clean ruthenium (0001) surface, reaction Ru(dmbd)(CO)3 → Ru(dmbd)(CO)2* + CO* (Ru(dmbd)(CO)3 = tricarbonyl(2,3-dimethylbutadiene)ruthenium) at a full inhibitor layer of bis(dimethylamino)dimethylsilane (bound by SiMe2(NMe2)2 → SiC6H17N2* + ½ H2; 1.9 per nm²), 1.57 nm² supercell by optB88-vdW//r²SCAN+rVV10 (remark: not checked against measurements; the inhibitors move aside, over an unknown barrier; the top may be a constrained point on the way into the layer) -> ETS − E(separated reactants) 0.60 eV
amorphous SiO2 with 4.1 OH per nm², reaction O-H* + MoCl5 → O-MoCl4* + HCl at a full inhibitor layer of CF3COOH (bound by CF3COOH + OH* → C2O2F3* + H2O; 3.4 per nm²), less one molecule per cell,, 1.45 nm² cell by r²SCAN+rVV10 (remark: not checked against measurements; one patch of a glass that a learned potential made; the slab has a lower form) -> ETS − E(separated reactants) 0.34 eV, ΔE‡ (from the adsorbed state) 1.07 eV, ETS(inhibited) − ETS(uninhibited), each at its best site 0.75 eV, energy change of reaction from isolated reactants to adsorbed products 0.01 eV, ΔEr for non-interacting reactants going to non-interacting products -0.01 eV
clean molybdenum (110) surface, reaction Mo(CO)6 → Mo(CO)5* + CO* at a full inhibitor layer of methanethiol (bound by MeSH → CH3S* + ½ H2; 7.8 per nm²), 1.54 nm² supercell by r²SCAN+rVV10 (remark: not checked against measurements; from a constrained structure, not a true saddle) -> ETS − E(separated reactants) 0.73 eV, ΔE‡ (from the adsorbed state) 1.19 eV, ETS(inhibited) − ETS(uninhibited), each at its best site 6.04 eV
FSG (SiOF) with 7 at.% F (modeled as Si36F8O68), reaction Si-F + H2O → Si-OH + HF of one molecule with one Si-F bond, lowest among the bonds of this kind examined by rev-vdW-DF2 on r²SCAN+rVV10 geometries (remark: barely checked against measurements; the glass is a bond-switching model; probably about 0.2 eV too low, to judge by coupled cluster on molecules) -> transition-state energy relative to the gas-phase molecule and pristine glass 0.62 eV
clean tungsten (110) surface, reaction Hf(NEtMe)4 → C12H31HfN4* + H* (by C-H scission; Hf(NEtMe)4 = tetrakis(ethylmethylamido)hafnium) at a full inhibitor layer of butylphosphonic acid (bound by BuPO3H2 → PC4H10O3* + ½ H2; 5.4 per nm²), less one molecule per cell,, 1.48 nm² supercell by optB88-vdW//r²SCAN+rVV10 (remark: not checked against measurements; a higher saddle may lie on the way; an unconfirmed saddle; the reference layer relaxed to a lower form) -> ETS − E(separated reactants) 1.80 eV, ΔE‡ (from the adsorbed state) 2.77 eV, ETS(inhibited) − ETS(uninhibited), each at its best site 4.52 eV
amorphous Si3N4 surface with 4.3 NH2 nm⁻² and 4.3 NH nm⁻², reaction N-H* + MoO2(acac)2 → N-MoO2(acac)* + Hacac (MoO2(acac)2 = bis(acetylacetonato)dioxomolybdenum) at a full inhibitor layer of acetylacetone (enol) (bound by Hacac + NH2* → C5H7O2* + NH3; 3.4 per nm²), 1.16 nm² supercell by rev-vdW-DF2//r²SCAN+rVV10 (remark: not checked against measurements; from a constrained structure, not a true saddle; its edge-sharing tetrahedra may be unusually reactive; one patch of a glass that a learned potential made; the slab has a lower form) -> ETS − E(separated reactants) 3.81 eV, ETS(inhibited) − ETS(uninhibited), each at its best site 4.15 eV
Al2O3 (amorphous), reaction Al-O + CH3OH → Al-OCH3 + H-O of one molecule with one Al-O bond, on average for 2 bonds taken as representative by PBE0-D3(BJ) on r²SCAN+rVV10 geometries (remark: barely checked against measurements; a learned potential made the glass; probably about 0.2 eV too low, to judge by coupled cluster on molecules; the search is unsure in glasses with a metal; many such bonds gave no path; the molecule may have easier ways to react; at some sites the attacked bond doesn't fully break; a higher saddle may lie on the way; at some sites it includes a lasting rearrangement of the glass) -> transition-state energy relative to the gas-phase molecule and pristine glass 4.60 eV
hydrogenated amorphous silicon carbide (a-SiC:H, 42 at.% H, Si40C44H60 cell), reaction Si-H + NH3 → Si-NH2 + H2 of one molecule with one Si-H bond, at one 1.5 Å Si–H bond selected for a low product energy, attacked Si coordinated by 1 H and 3 C, leaving H by 1 Si by rev-vdW-DF2 on r²SCAN+rVV10 geometries (remark: barely checked against measurements; the glass is a bond-switching model; other bonds change too; probably about 0.2 eV too low, to judge by coupled cluster on molecules) -> transition-state energy relative to the gas-phase molecule and pristine glass 1.81 eV
clean copper (111) surface, reaction Ru(tmm)(CO)3 → Ru(CO)3* + tmm* (Ru(tmm)(CO)3 = tricarbonyl(trimethylenemethane)ruthenium) at a full inhibitor layer of hexanethiol (bound by HexSH → C6H13S* + ½ H2; 6.1 per nm²), 1.48 nm² supercell by r²SCAN+rVV10 (remark: not checked against measurements; from a constrained structure, not a true saddle; the inhibitors move aside, over an unknown barrier) -> ETS − E(separated reactants) 7.60 eV, ΔE‡ (from the adsorbed state) 7.92 eV, ETS(inhibited) − ETS(uninhibited), each at its best site 8.14 eV
amorphous HfO2 with 6.7 OH per nm², reaction Ru(tmm)(CO)3 → Ru(tmm)(CO)2* + CO (Ru(tmm)(CO)3 = tricarbonyl(trimethylenemethane)ruthenium) at a full inhibitor layer of ethanol (bound by EtOH + OH* → C2H5O* + H2O; 5.9 per nm²), less one molecule per cell,, 1.19 nm² cell by r²SCAN+rVV10 (remark: not checked against measurements; one patch of a glass that a learned potential made) -> ETS − E(separated reactants) 1.67 eV, ΔE‡ (from the adsorbed state) 2.34 eV, ETS(inhibited) − ETS(uninhibited), each at its best site 0.97 eV, energy change of reaction from isolated reactants to adsorbed products 1.47 eV, ΔEr for non-interacting reactants going to non-interacting products 1.94 eV
amorphous SiN:H containing 20 at.% hydrogen (modeled as Si44N62H26), reaction Si-H + CH3OH → Si-OCH3 + H2 of one molecule with one Si-H bond, on average for 3 bonds taken as representative by rev-vdW-DF2 on r²SCAN+rVV10 geometries (remark: barely checked against measurements; the glass is a bond-switching model; probably about 0.2 eV too low, to judge by coupled cluster on molecules) -> transition-state energy relative to the gas-phase molecule and pristine glass 1.98 eV, activation energy relative to the molecule's lowest-energy state next to the bond 2.02 eV
bare TiN(100) slab, reaction [CH3O]* + Mo(PhEt)2 → [CH3O]Mo(PhEt)* + PhEt (Mo(PhEt)2 = bis(ethylbenzene)molybdenum) at a full inhibitor layer of trimethoxy(propyl)silane (bound by Si(nPr)(OMe)3 → SiC5H13O2* + CH3O*; 1.7 per nm²), less one molecule per cell,, 1.78 nm² supercell by r²SCAN+rVV10 (remark: not checked against measurements; from a constrained structure, not a true saddle; its electronic state is in doubt) -> ETS − E(separated reactants) 1.58 eV, ΔE‡ (from the adsorbed state) 2.57 eV